Calculated properties

As2 Nb5 P4 Ta1 (Imm2, no. 44), (001) plane strained biaxially by -2% / GGA-PBEsol / wavenumber of the lowest-lying optical phonon at the Brillouin zone centre (negative if imaginary) 60.36 cm^-1
Ag3 Ru1 Y4 (P4/mmm, no. 123) / HSE / theoretical E_gap 0.00 eV
Ag2CuRu (P4mm) / r²SCAN / Drude plasma frequency for light polarized along c 4.335 eV / ρ_0λ averaged over transport directions 7.443 10⁻¹⁶ Ω m² / basal-plane ρλ 5.988 10⁻¹⁶ Ω m² / c-axis resistivity–mean free path product 14.47 10⁻¹⁶ Ω m² / ν_VRH 0.372 / longitudinal wave speed c_L in a polycrystal 4.440 km s⁻¹
Pt2CuAl (I4/mmm) / GGA-PBEsol / Debye temperature from elastic wave velocities 331.4 K